Crystal & Case & Method & Remark & Base-10 logarithm of the per-site net rate in s⁻¹ at 150 °C, assuming no competing reactions & Base-10 logarithm of the per-site net rate in s⁻¹ at 250 °C, assuming no competing reactions & Base-10 logarithm of the per-site net rate in s⁻¹ at 350 °C, assuming no competing reactions \\
\hline
a-SiO$_2$ (4.1 OH/nm²) & reaction O-H* + Ru(dmbd)(CO)3 → O-Ru(CO)3(dmbd·H)* (Ru(dmbd)(CO)3 = tricarbonyl(2,3-dimethylbutadiene)ruthenium) at a full inhibitor layer of bis(dimethylamino)dimethylsilane (bound by SiMe2(NMe2)2 + H* → SiC4H12N* + C2H7N; 2.1 per nm²), less one molecule per cell,, cell footprint 1.45 nm², gas pressure set to 10 Pa & transition-state theory on HSE06-D3(BJ)//r²SCAN+rVV10 & not checked against measurements; one patch of a glass that a learned potential made; the reference layer relaxed to a lower form; the slab has a lower form; with estimated vibrations & -21.6 & -18.1 & -16.0 \\
amorphous Si$_3$N$_4$ with 4.3 NH$_2$ and 4.3 NH per 100 Å² of surface & reaction [C5H7O2]* + TiCl4 → Cl* + [C5H7O2]TiCl3 at a full inhibitor layer of acetylacetone (enol) (bound by Hacac + NH2* → C5H7O2* + NH3; 3.4 per nm²), cell footprint 1.16 nm², gas pressure set to 10 Pa & transition-state theory on optB88-vdW//r²SCAN+rVV10 & not checked against measurements; a higher saddle may lie on the way; its edge-sharing tetrahedra may be unusually reactive; one patch of a glass that a learned potential made; the slab has a lower form; with estimated vibrations & -28.8 & -23.3 & -19.5 \\
bare Ru(0001) & reaction [C4H9S]* + CoCp(CO)2 → [C4H9S]Co(C5H5)(CO)* + CO (CoCp(CO)2 = dicarbonyl(cyclopentadienyl)cobalt) at a full inhibitor layer of butanethiol (bound by BuSH → C4H9S* + ½ H2; 5.7 per nm²), less one molecule per cell,, 1.57 nm² cell, gas at 10 Pa & transition-state theory on optB88-vdW//r²SCAN+rVV10 & not checked against measurements; a spectator ligand has slipped on or left its metal; from a constrained structure, not a true saddle; other bonds change too; the top may be a constrained point on the way into the layer; with estimated vibrations & -10.0 & -8.3 & -7.2 \\